Calculated properties

1. YTeH (space group P-6m2), -3.6% uniaxial strain along [0001], other dimensions held: MS-PBEl strain energy per atom 12.38 meV per atom, uniaxial stress σ (positive in tension) -5.573 GPa